Q: What does WC give for InAl2P2As [I-4m2] (-4.5% biaxial strain in the (110) plane)?
A: The volume is 21.7 Å³ per atom.